Computed values

CdHg2Zn3Se6 [P3m1] by r2SCAN → E_form -0.60 eV/atom
Sr2LaTaSe6 [R-3] by PBEsol → E_form -1.45 eV/atom
monoclinic Ba3SrSi2S8 [C2] by r²SCAN+SOC → E_form -1.85 eV/atom
rhombohedral ordered HgSe0.2Te0.8 [R3m] by r2SCAN → E_form -0.20 eV/atom
rhombohedral ZnPb3S3Se [R3m] by HSE06 → E_form -0.53 eV/atom
Al4GeSb2Te [I-42m] by MS0 → E_form -0.27 eV/atom
wurtz-stannite AgCd2GaS4 by r²SCAN+D4 → E_form -0.77 eV/atom
monoclinic Li3PSe3S [Cm] by SevenNet-0 (machine-learned potential) → E_form -0.80 eV/atom
orthorhombic Ta-Mo-Au compound TaMoAu2 [Pmmm] by MS2 (remark: doubtful: it includes the strain energy of another functional's geometry) → E_form 0.06 eV/atom
trigonal Tl2Al2SeTe3 [P3m1] by optB86b-vdW (remark: doubtful: it includes the strain energy of another functional's geometry) → E_form -0.21 eV/atom
scheelite-type BaWO4 [I4_1/a] by LDA → E_form -2.98 eV/atom [experiment: formation enthalpy -1703 kJ/mol, or -2.942 eV/atom (298 K)]
Ga4AlP3As2 [Imm2] by vdW-DF3-opt2 (remark: doubtful: it includes the strain energy of another functional's geometry) → E_form -0.42 eV/atom
Rh4CuAl5 [P-6m2] by MS-PBEl → E_form -0.70 eV/atom
ZrTaVSi6 [P2] by PET-OMAD-S (machine-learned potential) → E_form -0.56 eV/atom
rhombohedral ordered ScZn0.75Mg0.25 [R-3m] by LDA (remark: doubtful: it includes the strain energy of another functional's geometry) → E_form -0.29 eV/atom
triclinic Mg-Al compound MgAl5 [P1] by MACE-MPA-0 (machine-learned potential) (remark: doubtful) → E_form 0.03 eV/atom
tetragonal GaAl3As2Sb2 [P-4m2] by PET-MAD-S 1.6 (machine-learned potential) → E_form -0.40 eV/atom
rhombohedral Zr-V-Cr compound Zr2VCr [R-3m] by HSE06 (remark: doubtful) → E_form -0.05 eV/atom
monoclinic Ge2SSeTe2 [Pm] by rSCAN (remark: doubtful: it includes the strain energy of another functional's geometry) → E_form -0.06 eV/atom
rhombohedral In4Al4NAs7 [R3m] by HSE06 → E_form -0.39 eV/atom
trigonal Ti-Rh-Zn compound TiRhZn [P-3m1] by MACE-MPA-0 (machine-learned potential) → E_form -0.58 eV/atom
orthorhombic Ga3AlP3As [Amm2] by PET-OMAD-S (machine-learned potential) → E_form -0.41 eV/atom
monoclinic Cu2ZnSiSSe3 [Cm] by WC → E_form -0.43 eV/atom
Pb3Sn2HgTe6 [C2/m] by MS2 (remark: doubtful: it includes the strain energy of another functional's geometry) → E_form -0.26 eV/atom
NbAu [Cmme] by PBEsol → E_form -0.15 eV/atom
tetragonal tungsten sulfide WS3 [P4/ncc] by LDA (remark: doubtful: it includes the strain energy of another functional's geometry) → E_form -0.46 eV/atom
orthorhombic Nb4SiCN2 [Pmm2] by rMS-RPBEl → E_form -0.34 eV/atom
tetragonal Nb-Pt compound NbPt2 [I4/mmm] by rMS-RPBEl → E_form -0.72 eV/atom
Au3Al [R-3m] by HSE06 → E_form -0.18 eV/atom
tetragonal Zr-Ru-Al compound Zr5RuAl4 [P4/mmm] by r²SCAN+D3(BJ) → E_form -0.49 eV/atom
Li2HfF6 [P-31m] by PET-MAD-S 1.6+D3(BJ) (machine-learned potential) → E_form -3.75 eV/atom
cubic titanium manganese rhodium germanide TiMnRhGe [F-43m] by HSE06 → E_form -0.44 eV/atom